Computed values

When a free-standing 2D crystal of CdBr₂ is calculated with HSE06, the calculated widest gap near the Fermi level is 4.534 eV and the calculated gap between filled and empty levels is 4.534 eV. We ran v2-sregTM on the neutral point defect Oᵢ in PtNi₆Sn in P6̄m2 (24-atom supercell) and found that its density of states within about 0.4 eV of the Fermi level is 1.260 states/eV per atom, its spin polarisation near the Fermi level is -19.13 %, its net spin moment of the cell is 4.138 μB and its largest spin moment on one atom is 0.270 μB. We ran HISS on the (100) surface of ZrTiAs2Te2 in Imm2 (5.4 Å film) (remark: doubtful: it includes the strain energy of another functional's geometry) and found that its surface energy is 0.88 J/m². When Tl₂LiAgI₂Cl₂ in Pmm2 is calculated with BEEF-vdW, the mean electron effective mass is 0.92 electron masses. When Ca3Bi3As2PSe3 in Cm is calculated with r2SCAN, the mean electron effective mass is 1.13 electron masses. We ran optB86b-vdW on the neutral point defect Va_As (4-fold site) in Y₂Ni₄ZnAs₃ in P4̄m2 (30-atom supercell) and found that its density of states within about 0.4 eV of the Fermi level is 0.637 states/eV per atom. We ran HSE06 on Ga substituting for Cd (site 1 of 3) in MgCd3Zn2O6 in Cm (1 in 6) and found that its calculated widest gap near the Fermi level is 1.448 eV and its calculated gap between filled and empty levels is 0.000 eV. We ran vdW-DF-cx on the (112̄0) facet of Ir₂PdNi in R3̄m (8.1-Å-thick slab) and found that its work function is 4.57 eV. We ran vdW-DF-cx on the (010) facet of Pd₃Ge in Pnma (11.6-Å-thick slab) and found that its work function is 4.70 eV. When ordered CdS₀.₂₅Se₀.₅Te₀.₂₅ in Amm2 is calculated with PET-OMat-S+D3(BJ) (machine-learned potential), the formation energy is -0.51 eV per atom. When the (0001) facet of Hf₃ZrIn₃ in P6₃/m (7.5-Å-thick slab) is calculated with PBEsol, the density of states within about 0.2 eV of the Fermi level is 1.153 states/eV per atom. We ran MS0 on a neutral Ba vacancy in Ba3AlN3 in P63/m (42-atom cell, from the pure elements) (remark: doubtful: it includes the strain energy of another functional's geometry) and found that its formation energy is 4.33 eV. We ran vdW-DF on the (010) surface of IrNi5 in Cm (7.6 Å film) and found that its density of states within about 0.2 eV of the Fermi level is 1.611 states/eV per atom, its spin polarisation near the Fermi level is -56.15 % and its largest spin moment on one atom is 0.791 μB. We ran PBEsol on the (010) surface of Ba2AgCu in P21/m (6.9 Å film) and found that its density of states within about 0.2 eV of the Fermi level is 0.819 states/eV per atom. We ran optB86b-vdW on the (10-10) surface of ScHfP2 in R-3m (6.4 Å film) and found that its density of states within about 0.2 eV of the Fermi level is 0.726 states/eV per atom. We ran rev-vdW-DF2 on AuBO₂ in C2/c and found that its hole mass (harmonic mean over directions) is 1.723 m_e and its highest zone-centre vibration of the computed cell is 1182 cm⁻¹.